Simulation summary

Within r2SCAN+U, Zn3CoFe8O16 in R3m, no. 160 is found to have a density of 5.29 g/cm³ and an energy above competing phases of 3 meV/atom.